Task: estimate the HSE06 on r2SCAN+rVV10 geometries result for monoclinic (P21/c) ZrO2 with Sc on 6.25% of the cation sites and compensating vacancies on 1.56% of the O sites (stress-free, one quasi-random Zr30Sc2O63 cell) (remark: not checked against measurements).
Answer: calculated band gap (counting any defect levels) 4.94 eV

Task: estimate the HSE06 on r2SCAN+rVV10 geometries result for Ce-alloyed polar Pca2₁ HfO₂ with Ce on 6.25% of cation sites (film orientation (001), +2% biaxial strain, Hf₃₀Ce₂O₆₄ simulation cell, one quasi-random structure) (remark: not checked against measurements).
Answer: calculated band gap (counting any defect levels) 3.87 eV

Task: estimate the HSE06 on r2SCAN+rVV10 geometries result for polar orthorhombic (Pca21) Hf0.5Zr0.5O2 with Y on 12.5% of the cation sites, Ti on 6.25% of the cation sites and compensating vacancies on 3.12% of the O sites (stress-free, one quasi-random Hf13Zr13Y4Ti2O62 cell, uniform polarization reversal with oxygen crossing the cation planes, through Pbcm).
Answer: calculated band gap (at the transition state) 4.67 eV

Task: estimate the LDA result for tetragonal-phase HfO₂ with space group P42/nmc (epitaxial constraint: polar phase (101), biaxial strain -2%, orientation chosen by lowest energy for this phase) (remark: not checked against measurements).
Answer: calculated band gap 4.42 eV